Calculated properties

r2SCAN+rVV10 gives Ac<sub>3</sub>As<sub>2</sub>Se (space group Immm, No. 71) a lightness (L*) of 57, a colour parameter a* of -3, a b* of -1 and a colour coordinate C* (CIELAB) of 3.
r2SCAN+rVV10 gives Tl<sub>2</sub>MgCdBr<sub>6</sub> (thallium magnesium cadmium bromide) (space group R-3, No. 148) a number of electrons in occupied 6s states per Tl atom of 2.0, an occupied Tl 6s band center relative to the valence band maximum of -3.27 eV, a number of electrons in occupied 6p states per Tl atom of 0.8, a number of electrons in occupied 4d states per Cd atom of 10, an occupied Cd 4d band center relative to the valence band maximum of -7.50 eV and a number of electrons in occupied 4p states per Br atom of 5.6.
r2SCAN+rVV10 gives CsSrAcBr6 (space group P-31c) an electric field gradient V<sub>zz</sub> at Cs of 2.12 ×10²¹ V/m², an EFG asymmetry parameter η at the Cs site of 0.00, a modulus of the cesium nuclear quadrupole coupling e²Qq/h of 0.176 MHz, a highest-frequency Cs NQR line of 0.038 MHz, an electric field gradient V<sub>zz</sub> at Sr of 0.169 ×10²¹ V/m² and an EFG asymmetry parameter η at the Sr site of 0.00.
DFT-r2SCAN predicts that MnNiP<sub>6</sub> (manganese nickel phosphide) (space group C2/m, No. 12) has a shortest Mn–P bond length of 2.23 Å, a first-neighbor distance r(P–P) of 2.24 Å and a shortest Ni–P bond length of 2.26 Å.
r2SCAN+rVV10 gives Ba<sub>2</sub>BeNpS<sub>5</sub> (barium beryllium neptunium sulfide) (space group Cmc2<sub>1</sub>, No. 36) an energy above the hull (EAH) of 43 meV/atom, an atomisation energy per atom of 5.16 eV/atom, a calculated density of 4.96 g/cc and a DFT+SOC formation energy of -1.975 eV/atom.
r2SCAN+rVV10 predicts that InTe<sub>3</sub> (indium telluride) (space group Cmcm, No. 63) has an average net Bader charge per In atom of 0.76 e and an average net Bader charge per Te atom of -0.25 e.
DFT-r2SCAN gives intermetallic Ta<sub>2</sub>NbMo (space group P4/mmm, No. 123) a shortest Ta–Mo bond length of 2.82 Å and a shortest Ta–Nb bond length of 2.82 Å.
r2SCAN+rVV10 gives GaCuTeSe (space group R3m, No. 160) a C11 of 84.8 GPa, a C12 of 62.0 GPa, a C13 of 37.3 GPa, a C33 of 108 GPa, a C44 of 23.6 GPa and a C14 of -7.2 GPa.
DFT-r2SCAN gives intermetallic Zr<sub>3</sub>Tc (space group Immm, No. 71) an unscreened Drude plasma energy of 4.43 eV, an unscreened plasma energy (minimum over polarisation directions) of 4.25 eV, a lowest plasmon energy of 10.22 eV, a fraction of incident sunlight absorbed by an opaque specimen of 42 %, a visible light transmission (VLT) through a 10 nm film of 18 % and a bandwidth of hyperbolic dispersion of 0.00 eV.
DFT-r2SCAN predicts that Cr<sub>2</sub>Mn<sub>4</sub>Ga<sub>3</sub>N<sub>3</sub> (chromium manganese gallium nitride) (space group C2/c, No. 15) has a mean Cr Bader volume of 10.1 Å3, a mean Mn Bader volume of 10.3 Å3, a mean Ga Bader volume of 17.3 Å3 and a mean N Bader volume of 10.3 Å3.
DFT-r2SCAN predicts that rhombohedral LaMgAu4In2 (space group R-3m) has an average net Bader charge per La atom of 1.68 e, an average net Bader charge per Mg atom of 1.63 e, an average net Bader charge per Au atom of -1.09 e and an average net Bader charge per In atom of 0.53 e.
DFT-r2SCAN gives BaHfF<sub>6</sub> (barium hafnium fluoride) (space group Cmme, No. 67) an energy separation between the two highest valence bands of 0.00 eV.
DFT-r2SCAN predicts that FeNi<sub>2</sub>ZnN (iron nickel zinc nitride) (space group P4/mmm, No. 123) has an absorptive part of the interband relative permittivity at 3 eV of 11 and an absorptive part of the interband relative permittivity at 5 eV of 13.
r2SCAN+rVV10 gives C<sub>9</sub>H<sub>7</sub>AgBF<sub>4</sub>N<sub>7</sub> (space group P2<sub>1</sub>/m, No. 11) a number of electrons in occupied 4d states per Ag atom of 9.9, an occupied Ag 4d band center relative to the valence band maximum of -1.97 eV, a number of electrons in occupied 2p states per B atom of 0.8, an occupied B 2p band center relative to the valence band maximum of -7.21 eV, a number of electrons in occupied 2p states per C atom of 2.5 and an occupied C 2p band center relative to the valence band maximum of -6.11 eV.
DFT-r2SCAN gives intermetallic PtZn<sub>5</sub> (space group C2/m, No. 12) a density of states at the Fermi level of 0.22 per eV per atom.
DFT-r2SCAN predicts that ScBa<sub>2</sub>HO<sub>3</sub> (space group I4mm, No. 107) has a computed band-gap energy of 4.13 eV.
r2SCAN+rVV10 predicts that CrVSe4 (space group P2/m) has an electric field gradient V<sub>zz</sub> at Cr of -2.09 ×10²¹ V/m², an EFG asymmetry parameter η at the Cr site of 0.75, a modulus of the chromium nuclear quadrupole coupling e²Qq/h of 7.58 MHz, a highest-frequency Cr NQR line of 4.13 MHz, an electric field gradient V<sub>zz</sub> at V of 2.50 ×10²¹ V/m² and an EFG asymmetry parameter η at the V site of 0.69.
r2SCAN+rVV10 predicts that V<sub>2</sub>PdSe<sub>4</sub>S<sub>2</sub> (space group C2/m, No. 12) has a shortest Pd–S bond length of 2.32 Å, a shortest V–S bond length of 2.36 Å, a shortest Pd–Se bond length of 2.45 Å and a shortest V–Se bond length of 2.50 Å.
r2SCAN+rVV10 gives K6AlP3 (space group P21/m) a shortest Al–P bond length of 2.31 Å, a first-neighbor distance r(K–K) of 3.15 Å and a shortest K–P bond length of 3.22 Å.
DFT-r2SCAN gives FeCoP<sub>2</sub> (iron cobalt phosphide) (space group P2<sub>1</sub>/m, No. 11) a worst-axis resistivity scaling figure of merit ρ<sub>0</sub> × λ of 41.2 ×10⁻¹⁶ Ω m².
r2SCAN+rVV10 predicts that AgB<sub>12</sub>H<sub>12</sub> (space group P-1, No. 2) has an energy above the hull (EAH) of 33 meV/atom, an atomisation energy per atom of 4.35 eV/atom and a calculated density of 1.83 g/cc.
r2SCAN+rVV10 predicts that C<sub>11</sub>H<sub>11</sub>N<sub>3</sub>O (space group P2<sub>1</sub>, No. 4) has a formation energy of -0.10 eV/atom.
DFT-r2SCAN predicts that intermetallic Pd<sub>6</sub>PtIn (space group C2/m, No. 12) has a ħω_p of 4.00 eV, an rms electron group velocity at E<sub>F</sub> of 3.15 ×10⁵ m/s, a resistivity–mean free path product (ρλ) of 11.4 ×10⁻¹⁶ Ω m², an ω<sub>p</sub>,min of 3.59 eV, a maximum plasma energy ħω_p of 4.38 eV and a ρλ product along the best axis of 9.26 ×10⁻¹⁶ Ω m².
DFT-r2SCAN predicts that intermetallic Ca<sub>3</sub>Pt<sub>8</sub>Au (space group R3m, No. 160) has a density of states at the Fermi level of 0.64 per eV per atom.